First-principles data

[G0W0@r2SCAN (with r2SCAN's spin-orbit coupling added)] LaBO₃ (Pnma, orthorhombic): calculated E_g,dir − E_g (G0W0+SOC) = 0.03 eV
[G0W0@r2SCAN (with r2SCAN's spin-orbit coupling added)] InAsSe (Pnma, orthorhombic): calculated E_g,dir − E_g (G0W0+SOC) = 0.00 eV
[G0W0@r2SCAN (with r2SCAN's spin-orbit coupling added)] TiSn2O6 (P42/mnm): calculated E_g,dir − E_g (G0W0+SOC) = 0.00 eV
[G0W0@r2SCAN (with r2SCAN's spin-orbit coupling added)] SrZnO₂ (Pnma, orthorhombic): calculated E_g,dir − E_g (G0W0+SOC) = 0.00 eV
[G0W0@r2SCAN (with r2SCAN's spin-orbit coupling added)] orthorhombic Ba₂In₂O₅: calculated E_g,dir − E_g (G0W0+SOC) = 0.00 eV
[G0W0@r2SCAN (with r2SCAN's spin-orbit coupling added)] AgGaTe₂ (I4̄2d, tetragonal): calculated E_g,dir − E_g (G0W0+SOC) = 0.00 eV